DFT results

compound & case & method & remark & result \\
\hline
the reaction Al(acac)(CH3)* → Al(acac)* + CH3* on Mo(111) & acac: acetylacetonate & r²SCAN+rVV10//rev-vdW-DF2 & the same calculation in rev-vdW-DF2 missed its lab check & forward activation barrier from the adsorbed reactant 0.70 eV \\
gaseous Zn(C2H5)(dmap) & 10 Pa in 100 Pa of N2, dmap: 1-dimethylamino-2-propoxide & unimolecular rate theory on r²SCAN-D4//PBE0-D3(BJ) & the same calculation in ωB97M-V missed its lab check on main-group rates & log10(k_tot/s⁻¹) for one-step unimolecular decomposition at 100 °C -5.2; log10(k_tot/s⁻¹) for one-step unimolecular decomposition at 200 °C -1.2; log10(k_tot/s⁻¹) for one-step unimolecular decomposition at 300 °C 1.3; log10(k_tot/s⁻¹) for one-step unimolecular decomposition at 400 °C 3.2; temperature for a total one-step unimolecular decomposition rate of 0.01 s⁻¹ 175 °C \\